DFT results

PBE0 run on Tl2TeSeO6F2 (Pm) (remark: doubtful: it includes the strain energy of another functional's geometry) finished: mixing enthalpy with respect to P21/m TlSeO3F and P21/m TlTeO3F = -1.376 meV atom⁻¹